Simulation summary

* MnRuAs (space group P-62m), As 3d, reference: arsenic, in space group 166: r²SCAN Fermi-level-referenced binding energy (BE) 41.40 eV, shift in binding energy -0.30 eV, initial-state shift -0.27 eV, screening correction to the initial-state core-level shift -0.03 eV
* Cu7Al (space group Fm-3m), Al 2p core level, reference: aluminium, in space group 225: r²SCAN Fermi-level-referenced binding energy (BE) 72.34 eV, shift in binding energy -0.36 eV, initial-state shift -0.58 eV, screening correction to the initial-state core-level shift 0.22 eV
* TbOs2Si2 (space group I4/mmm), Si 2p, reference: silicon, in space group 227: r²SCAN Fermi-level-referenced binding energy (BE) 98.49 eV, shift in binding energy -0.30 eV, initial-state shift -0.19 eV, screening correction to the initial-state core-level shift -0.11 eV
* TaPd2 (space group Immm), Ta 4f, reference: tantalum, in space group 229: r²SCAN Fermi-level-referenced binding energy (BE) 22.98 eV, shift in binding energy 1.38 eV, initial-state shift 1.47 eV, screening correction to the initial-state core-level shift -0.09 eV
* tetragonal Zr2Fe, Zr 3d, reference: zirconium, in space group 194: r²SCAN Fermi-level-referenced binding energy (BE) 178.40 eV, shift in binding energy -0.40 eV, initial-state shift -0.40 eV, screening correction to the initial-state core-level shift 0.00 eV
* SrNi9P5 (space group P63/mmc), Ni 2p core level, reference: NiAl, in space group 221: r²SCAN Fermi-level-referenced binding energy (BE) 852.84 eV, shift in binding energy 0.04 eV, initial-state shift 0.17 eV, screening correction to the initial-state core-level shift -0.13 eV
* B2 TiRu, Ti 2p, reference: titanium, in space group 194: r²SCAN Fermi-level-referenced binding energy (BE) 454.50 eV, shift in binding energy 0.70 eV, initial-state shift 0.44 eV, screening correction to the initial-state core-level shift 0.26 eV
* NiPdGe (space group P4/nmm), Ge 3d, reference: germanium, in space group 227: r²SCAN Fermi-level-referenced binding energy (BE) 29.17 eV, shift in binding energy -0.19 eV, initial-state shift 0.14 eV, screening correction to the initial-state core-level shift -0.33 eV
* YAuSi (space group P63/mmc), Si 2p, reference: silicon, in space group 227: r²SCAN Fermi-level-referenced binding energy (BE) 98.64 eV, shift in binding energy -0.15 eV, initial-state shift 0.24 eV, screening correction to the initial-state core-level shift -0.40 eV
* L12 Pd3Sn (space group Pm-3m), Pd 3d, reference: palladium, in space group 225: r²SCAN Fermi-level-referenced binding energy (BE) 335.78 eV, shift in binding energy 0.70 eV, initial-state shift 0.02 eV, screening correction to the initial-state core-level shift 0.68 eV
* Pd12Au3Sb (space group P4/mmm), Sb 3d, reference: antimony, in space group 166: r²SCAN Fermi-level-referenced binding energy (BE) 528.48 eV, shift in binding energy 0.28 eV, initial-state shift 0.12 eV, screening correction to the initial-state core-level shift 0.15 eV
* L10 CuAu (space group P4/mmm), Cu 2p, reference: copper, in space group 225: r²SCAN Fermi-level-referenced binding energy (BE) 932.43 eV, shift in binding energy -0.27 eV, initial-state shift -0.53 eV, screening correction to the initial-state core-level shift 0.26 eV